First-principles data

- a-Al₂O₃ on a-InGaZnO₄, Al atom (bonded to 3 O at 1.74 to 1.80 Å and 1 N at 1.78 Å; bonded to the added N; 0.5 Å into the amorphous Al2O3 from the interface) at an O vacancy with added N (charge -1; 0.1 Å into the amorphous InGaZnO4 from the interface) in a stack: r2SCAN ΔSCF on HSE06 geometries (remark: atoms' shifts narrowly missed their lab check; one small model of the interface; includes a wider rearrangement of the stack; the frozen core made Al's shifts 12% off in test molecules) Al 2p CLS vs. mean BE inside defect-free a-Al₂O₃ -0.93 eV
- Al₂O₃ on (0001)-oriented GaN, Al atom (bonded to 3 O at 1.78 to 1.82 Å and 1 Al at 2.58 Å; 1.8 Å from the defect's centre; 1.9 Å into the amorphous Al2O3 from the interface at the Ga face (0001) of GaN) at an O vacancy (charge 0; 2.7 Å into the amorphous Al2O3 from the interface at the Ga face (0001) of GaN) in a stack: PBEsol ΔSCF on HSE06 geometries (remark: atoms' shifts narrowly missed their lab check; one small model of the interface; the glass has partly ordered; the frozen core made Al's shifts 12% off in test molecules) Al 2p CLS vs. mean BE inside defect-free a-Al₂O₃ -1.35 eV, Al 2p binding energy shift due to initial-state effects, relative to the line averaged over the interior of the amorphous Al₂O₃ before the defect is introduced -0.74 eV, Al 2p binding energy shift arising from final-state effects, relative to the average line inside the amorphous Al₂O₃ in the absence of the defect -0.61 eV
- rhombohedral LaAlO3 in R-3c, F on O's site, charge +1, atom: Al with 5 O at 1.82 to 1.88 Å and 1 F at 2.02 Å, 2.0 Å from the defect: HSE06 ΔSCF on r2SCAN geometries (remark: such values missed their lab check, which had only other elements) ΔBE(Al 2p) vs. defect-free bulk 0.42 eV
- a-HfO₂ on a-Al₂O₃, Al atom (bonded to 6 O at 1.84 to 1.99 Å; at the interface) in a stack: PBEsol ΔSCF on HSE06 geometries (remark: atoms' shifts narrowly missed their lab check; one small model of the interface; the frozen core made Al's shifts 12% off in test molecules) Al 2p binding energy shift relative to the average inside the amorphous Al₂O₃ -0.47 eV, ΔEB(Al 2p, initial state) relative to the amorphous Al₂O₃ interior mean -0.14 eV, final-state contribution to the Al 2p core-level shift relative to the mean line inside the amorphous Al₂O₃ -0.33 eV
- a-Al₂O₃ on a-SiO₂, Al atom (bonded to 3 O at 1.77 to 1.78 Å and 1 Si at 2.39 Å; 1.6 Å from the defect's centre; 2.0 Å into the amorphous Al2O3 from the interface) at an O vacancy (charge 0; 0.6 Å into the amorphous Al2O3 from the interface) in a stack: PBEsol ΔSCF on HSE06 geometries (remark: atoms' shifts narrowly missed their lab check; one small model of the interface; the frozen core made Al's shifts 12% off in test molecules) Al 2p CLS vs. mean BE inside defect-free a-Al₂O₃ -0.91 eV, Al 2p binding energy shift due to initial-state effects, relative to the line averaged over the interior of the amorphous Al₂O₃ before the defect is introduced -0.63 eV, Al 2p binding energy shift arising from final-state effects, relative to the average line inside the amorphous Al₂O₃ in the absence of the defect -0.28 eV
- amorphous Al2O3 between Mo(110) electrodes with 6.2 more O per nm², Al atom (bonded to 3 O at 1.76 to 1.81 Å and 1 N at 1.87 Å; bonded to the added N; 3.1 Å into the amorphous Al2O3 from the electrode's outer plane) at interstitial N (1.3 Å outside the electrode's outer plane) in a stack: r2SCAN ΔSCF (remark: atoms' shifts narrowly missed their lab check; one small model of the interface; the stack has a lower, rebuilt form; includes a wider rearrangement of the stack; the shift's zero is unsure by a few tenths of an eV; the frozen core made Al's shifts 12% off in test molecules) Al 2p BE shift (reference: mean peak position in defect-free amorphous Al₂O₃, 3–5.5 Å from the metal) -1.10 eV
- alpha-alumina, Si dopant on an Al site (Si(Al)), charge -1, atom: Al with 6 O at 1.99 to 2.05 Å and 1 Si at 2.35 Å, 2.3 Å from the defect: HSE06 ΔSCF on r2SCAN geometries (remark: such values missed their lab check, which had only other elements) ΔBE(Al 2p) vs. defect-free bulk -0.70 eV
- amorphous Al2O3 on amorphous InGaZn4O7, Al atom (bonded to 4 O at 1.71 to 1.83 Å; 2.0 Å into the amorphous Al2O3 from the interface) in a stack: HSE06 ΔSCF (remark: atoms' shifts narrowly missed their lab check; one small model of the interface; the frozen core made Al's shifts 12% off in test molecules) Al 2p binding energy shift relative to the average inside the amorphous Al₂O₃ -0.31 eV
- Al₂O₃ on (0001)-oriented Al₀.₂₅Ga₀.₇₅N, Al atom (bonded to 3 N at 1.88 to 1.91 Å; 1.9 Å from the defect's centre; 6.0 Å into the Al0.25Ga0.75N from the interface at the Ga face (0001) of Al0.25Ga0.75N) at an N vacancy (charge 0; spin moment 1 μB; 6.1 Å into the Al0.25Ga0.75N from the interface at the N face (000-1) of Al0.25Ga0.75N) in a stack: r2SCAN ΔSCF on HSE06 geometries (remark: atoms' shifts narrowly missed their lab check; one small model of the interface; the glass has partly ordered; the mean of any spin-split line; includes a move of the unpaired electrons, which photoemission may not show; the frozen core made Al's shifts 12% off in test molecules) ΔBE(Al 2p) vs. the interior average of defect-free Al₀.₂₅Ga₀.₇₅N 0.11 eV
- wurtzite aluminum nitride in No. 186, H-vacancy pair (Hᵢ–V(N)), charge 0, atom: Al with 1 H at 1.64 Å and 3 N at 1.89 to 1.91 Å, 1.6 Å from the defect: r2SCAN ΔSCF (remark: such values missed their lab check, which had only other elements) ΔBE(Al 2p) vs. defect-free bulk 0.11 eV, initial-state component of the aluminum 2p XPS chemical shift, referenced to the defect-free host 0.42 eV, core-hole screening component of the aluminum 2p XPS chemical shift vs. the defect-free crystal -0.31 eV
- monoclinic HZO in No. 7, vacancy-Al pair (V(O)–Al(Hf)), polar orthorhombic phase, Hf and Zr in alternate (001) planes, charge -1, on the O site with 2 Hf at 2.13 to 2.25 Å and 2 Zr at 2.13 to 2.26 Å, atom: Al with 6 O at 1.90 to 2.15 Å, part of the defect: PBEsol ΔSCF on r2SCAN geometries (remark: such values missed their lab check, which had only other elements) Al 2p core-level binding energy shift relative to substitutional Al on the Hf site in charge state -1 -0.28 eV
- Al₂O₃/Ga-terminated GaAs(001), Al atom (bonded to 5 O at 1.84 to 2.05 Å; 1.8 Å into the amorphous Al2O3 from the interface) in a stack: r2SCAN ΔSCF on HSE06 geometries (remark: atoms' shifts narrowly missed their lab check; one small model of the interface; the frozen core made Al's shifts 12% off in test molecules) Al 2p binding energy shift relative to the average inside the amorphous Al₂O₃ 0.54 eV
- Al₂O₃/Si(001), Al atom (bonded to 4 O at 1.75 to 1.79 Å; 7.2 Å into the amorphous Al2O3 from the interface) in a stack: PBEsol ΔSCF on HSE06 geometries (remark: atoms' shifts narrowly missed their lab check; one small model of the interface; the frozen core made Al's shifts 12% off in test molecules) Al 2p binding energy shift relative to the average inside the amorphous Al₂O₃ -0.09 eV, ΔEB(Al 2p, initial state) relative to the amorphous Al₂O₃ interior mean -0.08 eV, final-state contribution to the Al 2p core-level shift relative to the mean line inside the amorphous Al₂O₃ -0.01 eV
- amorphous Al₂O₃ layer between (110)-oriented tungsten electrodes with an additional 6.2 oxygen atoms per square nanometre, Al atom (bonded to 3 O at 1.76 to 1.79 Å and 1 W at 2.81 Å; 3.3 Å from the defect's centre; 2.6 Å into the amorphous Al2O3 from the electrode's outer plane) at Cl on O's site (1.8 Å into the amorphous Al2O3 from the electrode's outer plane) in a stack: PBEsol ΔSCF on r2SCAN geometries (remark: atoms' shifts narrowly missed their lab check; one small model of the interface; the stack has a lower, rebuilt form; includes a wider rearrangement of the stack; atoms move off their sites; the shift's zero is unsure by a few tenths of an eV; the frozen core made Al's shifts 12% off in test molecules) Al 2p BE shift (reference: mean peak position in defect-free amorphous Al₂O₃, 3–5.5 Å from the metal) -1.77 eV, Al 2p binding energy shift due to initial-state effects, taking as reference the mean line 3 to 5.5 Å from the metal in the defect-free amorphous Al₂O₃ layer -0.91 eV, screening part of the Al 2p XPS chemical shift, measured from the mean line position 3–5.5 Å away from the metal in amorphous Al₂O₃ with the defect absent -0.86 eV
- beta-silicon nitride, vacancy-Al pair (V(N)–Al(Si)), charge 0, on the N site with 3 Si at 1.73 Å, atom: Al with 3 N at 1.81 Å, part of the defect: HSE06 ΔSCF on r2SCAN geometries (remark: such values missed their lab check, which had only other elements) Al 2p core-level binding energy shift relative to substitutional Al on the Si site in charge state -1 1.36 eV
- Ti₃AlC(001)–amorphous HfO₂–Ti₃AlC(001) junction, added Al atom (bonded to 1 O at 1.87 Å, 1 C at 2.07 Å and 1 Al at 2.83 Å; in the electrode's outer plane) at Al on Ti's site (in the electrode's outer plane) in a stack: PBEsol ΔSCF on r2SCAN geometries (remark: atoms' shifts narrowly missed their lab check; one small model of the interface; the stack's own moments are left out; the frozen core made Al's shifts 12% off in test molecules) Al 2p binding energy shift with respect to the average peak position within the electrode without the defect 1.42 eV, initial-state contribution to the Al 2p core-level shift relative to the mean line position inside the electrode without the defect 1.30 eV, ΔEB(Al 2p), final-state component, with zero at the mean line inside the electrode of the defect-free stack 0.12 eV
- TaN(001)/a-Al₂O₃/TaN(001) (+4.8 O/nm²), Al atom (bonded to 4 O at 1.85 to 1.99 Å; 1.6 Å from the defect's centre; 3.1 Å into the amorphous Al2O3 from the electrode's outer plane) at an O vacancy (2.0 Å into the amorphous Al2O3 from the electrode's outer plane) in a stack: LAK ΔSCF on r2SCAN geometries (remark: atoms' shifts narrowly missed their lab check; one small model of the interface; the stack has a lower, rebuilt form; a lower structure may be missing; the frozen core made Al's shifts 12% off in test molecules) Al 2p chemical shift relative to the same atom in the absence of the defect -1.30 eV
- Al₀.₂₅Ga₀.₇₅N capped with Si₃N₄ on its polar surfaces, Al atom (bonded to 4 N at 1.89 to 1.91 Å; 5.8 Å into the Al0.25Ga0.75N from the interface at the metal face (0001) of Al0.25Ga0.75N) in a stack: r2SCAN ΔSCF on HSE06 geometries (remark: atoms' shifts narrowly missed their lab check; one small model of the interface; the frozen core made Al's shifts 12% off in test molecules) Al 2p core-level shift with respect to the mean binding energy in the Al₀.₂₅Ga₀.₇₅N interior -0.01 eV
- Al2O3 on 4H-SiC(0001), Al atom (bonded to 4 O at 1.77 to 1.89 Å; 1.5 Å into the amorphous Al2O3 from the interface at the C face (000-1) of 4H-SiC) in a stack: HSE06 ΔSCF (remark: atoms' shifts narrowly missed their lab check; one small model of the interface; the frozen core made Al's shifts 12% off in test molecules) Al 2p binding energy shift relative to the average inside the amorphous Al₂O₃ 1.04 eV
- pseudomorphic Al₀.₂₅Ga₀.₇₅N layer on a GaN(0001) substrate, Al atom (bonded to 4 N at 1.89 to 1.91 Å; 3.4 Å from the defect's centre; 4.2 Å into the Al0.25Ga0.75N from the interface at the Ga face (0001) of GaN) at interstitial H (charge +1; 5.4 Å into the Al0.25Ga0.75N from the interface at the Ga face (0001) of GaN) in a stack: r2SCAN ΔSCF on HSE06 geometries (remark: atoms' shifts narrowly missed their lab check; one small model of the interface; the alloy is an ordered stand-in; the frozen core made Al's shifts 12% off in test molecules) ΔBE(Al 2p) vs. the interior average of defect-free Al₀.₂₅Ga₀.₇₅N 0.39 eV
- monoclinic IGZO in No. 10, Hf-Al pair (Hf(In)–Al(Ga)), Ga and Zn ordered in rows, charge +1, on the In site with 6 O at 2.17 to 2.23 Å, atom: Al with 5 O at 1.81 to 2.00 Å, part of the defect: PBEsol ΔSCF on r2SCAN geometries (remark: such values missed their lab check, which had only other elements) Al 2p core-level binding energy shift relative to substitutional Al on the Ga site in charge state 0 0.38 eV
- α-germanium, Al–vacancy pair (V(Ge)–Al(Ge)), at the measured lattice, charge -3, atom: Al with 6 Ge at 2.72 to 2.73 Å, part of the defect: r2SCAN ΔSCF (remark: such values missed their lab check, which had only other elements; one k-point can split like atoms by about 0.3 eV) Al 2p core-level binding energy shift relative to substitutional Al on the Ge site in charge state -1 0.67 eV, initial-state Al 2p binding-energy shift with respect to the Al_Ge defect with charge -1 0.83 eV, final-state component of the Al 2p CLS (vs. Al_Ge with q = -1) -0.16 eV
- Al₂O₃ (amorphous) on MoS₂ (monolayer), Al atom (bonded to 6 O at 1.83 to 1.97 Å; 5.9 Å into the amorphous Al2O3 from the interface) in a stack: PBEsol ΔSCF on HSE06+D3(BJ) geometries (remark: atoms' shifts narrowly missed their lab check; one small model of the interface; the frozen core made Al's shifts 12% off in test molecules) Al 2p binding energy shift relative to the average inside the amorphous Al₂O₃ -0.38 eV, ΔEB(Al 2p, initial state) relative to the amorphous Al₂O₃ interior mean -0.35 eV, final-state contribution to the Al 2p core-level shift relative to the mean line inside the amorphous Al₂O₃ -0.03 eV
- Al₂O₃/As-terminated In₀.₅Ga₀.₅As(001), Al atom (bonded to 5 O at 1.74 to 2.19 Å; 3.9 Å into the amorphous Al2O3 from the interface) in a stack: HSE06 ΔSCF (remark: atoms' shifts narrowly missed their lab check; one small model of the interface; the alloy is an ordered stand-in; the frozen core made Al's shifts 12% off in test molecules) Al 2p binding energy shift relative to the average inside the amorphous Al₂O₃ 0.42 eV